DFT results

HSE03 run on Co₂AsTe₂ (P6₃/mmc), 2D form, 4 layers finished: DOS near EF (about ±0.2 eV) = 0.210 states/eV per atom